fluorinated (001) surface of monoclinic HfO2 with a bridging F coverage of 7.6 nm⁻², O atom (bonded to C, and to Hf of the surface; accepting an H bond from O) of intact adsorbed hexafluoroacetylacetone (enol), coverage = 0.95/nm2
functional: HSE06 ΔSCF on r²SCAN+rVV10 geometries
remark: its lab check passed, but had no case like this; one of several forms of this termination; the surface is metastable, as it has a lower form; at best metastable, as a reacted form is lower
O 1s binding energy (referenced to the vacuum level of the adsorbate-free surface, calibrated to one measured line): 537.27 eV
O 1s CLS relative to the substrate component: 0.79 eV